DFT results

compound & symmetry & system & functional & result \\
\hline
X1-Lu₂SiO₅ & - & Si-site P (P_Si), in the growth that favours it most & r2SCAN with HSE06 band edges & ΔEf(q = +1) with the Fermi energy at the VBM -3.40 eV; ΔEf(q = -1) with the Fermi energy at the VBM 6.54 eV \\
tungstenite (WS₂) & P6₃/mmc & O–O complex (O_S–O_S) & HSE06 & Eb (isolated defects minus complex) for Fermi energy at the valence band edge 0.22 eV; Eb (isolated defects minus complex) for Fermi energy at mid-gap 0.22 eV; Eb (isolated defects minus complex) for Fermi energy at the conduction band edge 0.22 eV; Eb (isolated defects minus complex) for neutral pair from neutral constituents 0.22 eV \\